First-principles data

Formula  Space group  Functional  Ag-site bond length averaged over the 3 nearest neighbours [Å]
Y₃Ag₄Al₂  C2/m  DFT (r2SCAN)  2.712